First-principles data

m-zirconium dioxide, titanium at the zirconium position paired with silicon at the zirconium position, charge +1, spin 1/2, about C1 symmetry, nucleus: O with 1 Si at 1.67 Å and 2 Zr at 2.46 to 2.64 Å, 2.14 Å from the atom with the most spin; DFT-HSE06 (remark: a lower, rearranged state exists); p contribution to the site's PAW-sphere spin magnetisation: 0.349 electrons